crystal & symmetry & theory & result \\
\hline
C12H9CdN3O4 & P-1 & r2SCAN+rVV10 & elastic stiffness constant C24 4.7 GPa; elastic stiffness constant C25 3.4 GPa; elastic stiffness constant C26 0.7 GPa; elastic stiffness constant C34 -0.2 GPa; elastic stiffness constant C35 -0.8 GPa; elastic stiffness constant C36 -0.4 GPa \\
Co1 Ga4 Pd2 Y1 & R3̄m & r2SCAN & elastic stiffness constant C11 207 GPa; elastic stiffness constant C12 105 GPa; elastic stiffness constant C13 67.3 GPa; elastic stiffness constant C33 148 GPa; elastic stiffness constant C44 48.4 GPa; elastic stiffness constant C14 -27.9 GPa \\